formula; space group; theory; net magnetic moment [μB per atom]
IrSb2; P21/c; DFT-HSE06; 0.0
TiS3; P21/m; rev-vdW-DF2; 0.0